- NiPdHg4 in P4/mmm, No. 123: r²SCAN computed band gap 0.0 eV
- SnI4 (tin(IV) iodide) in P2/c, No. 13: r2SCAN+rVV10 energy of formation -0.3 eV per atom [experimental value: SnI4 (Pa-3): formation enthalpy = -215.3 kJ/mol]
- TlAlSiTe4 in I222, No. 23: r2SCAN+rVV10 density 5.40 g/cm³, energy above competing phases 1 meV/atom, cohesive energy 3.34 eV/atom
- NbReO6 in P21/m, No. 11: HSE06 computed least direct gap 2.48 eV
- Fe7Al in Im-3m, No. 229, transition: Curie: PBE force theorem, mean field mean-field Curie temperature by the force theorem 1830 K
- CsAgH2 in R-3c, No. 167: r²SCAN volume 24 Å³ per atom
- Cs4HgAs2 in R-3m, No. 166: PBE energy of formation -0.4 eV per atom
- CaF2·4H2O in C2, No. 5: r2SCAN+D3 energy of formation -1.7 eV per atom